First-principles data

Compound & Case & Theory & Remark & Isotropic hyperfine coupling to arsenic-75 [MHz] & ⁷⁵As dipolar hyperfine coupling A$_{dip}$ (A∥ = A$_{iso}$ + 2A_dip) [MHz] \\
\hline
gallium arsenide (GaAs) & $\mathrm{As_{i}}$ center, charge 0, spin 1/2, about Cs symmetry, nucleus: As with 4 Ga at 2.43 to 2.48 Å, 4.63 Å from the atom with the most spin, mean of 2 alike & r2SCAN on HSE06 geometries & the isotropic part lacks core polarization; in a test radical the isotropic part was over 25% off the all-electron value & 116 & 12.3 \\